a-SiO2 (4.1 OH/nm²), etch step (*O)SiF3 + CH2F2(g) → *OCH2F + SiF4(g) (CH2F2 breaking the last Si-O back bond; once the site has reacted with 2 HF), scission of the 1.60 Å bond at the Si with starting bonds Si-F 1.56, 1.57, 1.57 Å and Si-O 1.60 Å, in-plane cell area 1.45 nm² / r²SCAN+rVV10 (remark: one patch of a glass that a learned potential made; one site of one small amorphous model; the surface is metastable, as it has a lower form) / interatomic distance between the newly bonded O and C atoms in the product: 1.39 angstrom